First-principles data

With DFT-LDA, we obtain for a V_Ge (q = 0) center (site 1 of 4) in Sn5Ge7 (space group C2) (Sn-rich environment, 24 atoms per supercell) (remark: doubtful: it includes the strain energy of another functional's geometry) a formation energy E_f of 1.55 eV.
Calculations on a S_Se (q = 0) center (site 3 of 3) in ordered PtSSe0.75Te0.25 (space group P1) (24-atom host supercell, chemical potentials taken from the elemental phases) with rev-vdW-DF2 yield a formation energy E_f of -0.10 eV.
Calculations on a V_O (q = 0) center (site 6 of 6) in ZnHgSeSO8 (space group Pm) (24-atom host supercell, chemical potentials taken from the elemental phases) with DFT (PBEsol) yield a formation energy E_f of 0.99 eV.
With vdW-DF-C09, we obtain for a neutral O interstitial in Ge2N2O (space group Cmc21) (30-atom cell, from the pure elements) (remark: doubtful: it includes the strain energy of another functional's geometry) a formation energy E_f of 0.39 eV.
Calculations on a V_Pt (q = 0) center (site 1 of 3) in PdPt3Si4 (space group Pm) (32-atom host supercell, chemical potentials taken from the elemental phases) with DFT (r2SCAN) yield a formation energy E_f of 1.90 eV.
With DFT (PBEsol), we obtain for a V_In (q = 0) center in ordered In0.5Al0.5N (space group I-42d) (32-atom host supercell, chemical potentials taken from the elemental phases) a formation energy E_f of 5.74 eV.
With DFT (r2SCAN), we obtain for a V_Os (q = 0) center (6-fold site) in MgZn2-type Os2Zr (Os-rich environment, 36 atoms per supercell) (remark: doubtful: it includes the strain energy of another functional's geometry) a formation energy E_f of 3.09 eV.
With vdW-DF-C09, we obtain for a Zn_Ga (q = 0) center in ordered Mg0.5Zn0.5Ga2O4 (space group F-43m) (28-atom host supercell, chemical potentials taken from the elemental phases) (remark: doubtful: it includes the strain energy of another functional's geometry) a formation energy E_f of 2.82 eV.
Calculations on a V_Ta (q = 0) center (site 2 of 2) in Ta2ScYO8 (space group P2) (24-atom host supercell, chemical potentials taken from the elemental phases) with DFT-LDA yield a formation energy E_f of 18.46 eV.
Calculations on a V_Pb (q = 0) center in Pb3SiGe2C6 (space group P31m) (36-atom host supercell, chemical potentials taken from the elemental phases) with MACE-MPA-0 (machine-learned potential) yield a formation energy E_f of 2.52 eV.
Calculations on a neutral N vacancy in wurtzite InN (space group P63mc) (36-atom cell, N-rich) with PET-OMat-S (machine-learned potential) yield a formation energy E_f of 1.05 eV.
Calculations on a neutral Ga-on-Al antisite (6-fold site) in GaAlO3 (space group P1) (30-atom cell, from the pure elements) with DFT (PBE) yield a formation energy E_f of 2.97 eV.
With DFT (PBEsol), we obtain for a V_S (q = 0) center (next to 2 Mg and 2 Zn) in ordered Mg0.25Cd0.25Zn0.5S (space group Amm2) (32-atom host supercell, chemical potentials taken from the elemental phases) a formation energy E_f of 4.01 eV.
With SevenNet-l3i5 (machine-learned potential), we obtain for a neutral Ta vacancy (site 2 of 2) in Ta2WMoP4 (space group Amm2) (24-atom cell, from the pure elements) a formation energy E_f of 2.57 eV.
With MACE-MPA-0 (machine-learned potential), we obtain for a Pb_Pd (q = 0) center in Pd3Pb2As (space group R-3m) (24-atom host supercell, chemical potentials taken from the elemental phases) a formation energy E_f of 1.27 eV.
Calculations on a Ba_i (q = 0) center in Ba3P4 (space group Cc) (P-rich environment, 28 atoms per supercell) with DFT (PBE) yield a formation energy E_f of 3.84 eV.